Computed values

[r²SCAN] SnTi3O8 [Immm, #71]: energy separation between the two highest valence bands = 0.51 eV
[r2SCAN+rVV10] KAgS [Pnma]: energy separation between the two highest valence bands = 0.00 eV
[r²SCAN] AgK3F4 [I4/mmm, #139]: energy separation between the two highest valence bands = 0.05 eV
[r2SCAN+rVV10] Pb5I2F8 [R3m, #160]: energy separation between the two highest valence bands = 0.00 eV